{"compound": "rearranged configuration of a-SiO2 with free surface OH after HCl adsorption at 2.8 molecules/nm²", "system": "surface unit cell of 1.45 nm²", "method": "r2SCAN+rVV10", "remark": "a rebuilt layer, which a real surface needn't reach; one patch of a glass that a learned potential made", "Q_Bader (mean) of added H bound to 1 O [e]": 0.64, "d_H-O (avg.), added H bound to 1 O [Å]": 0.972}